Simulation summary

Compound & System & Functional & Remark & Result \\
\hline
bond scission in adsorbed CH3NCH2 yielding CH3NCH* + H* on the Si/Ti-terminated (131) plane of the C54 polymorph of TiSi2 (Miller indices for a < b < c) & - & harmonic transition-state theory on rev-vdW-DF2 & this method missed its lab check on barriers & log10 of the rate constant of the forward reaction in s⁻¹ at 200 °C 8.6; log10 of the rate constant of the forward reaction in s⁻¹ at 300 °C 9.5; log10 of the rate constant of the forward reaction in s⁻¹ at 400 °C 10.1; log10 kb (s⁻¹ per site, unit coverages) at 300 °C 9.2; common logarithm of the reaction probability per molecule striking the surface from the gas at 300 °C 0.0 \\
the aqueous cleavage of the Si-C bond of Si(CH2SiH3)F2-CH2SiH3 (a cluster model of SiC or SiCO) by HF2⁻ & 3 further explicit waters, etchant at 1 mol/L, associative path & ωB97M-V/C-PCM//B3LYP-D4 & this method missed its lab check & ΔG‡ at 25 °C (maximum rise in G from the reactants or any prior minimum) 148.2 kJ mol⁻¹; log10 k (Eyring, per bond, k in s⁻¹, 25 °C, 1 M etchant) -13.2 \\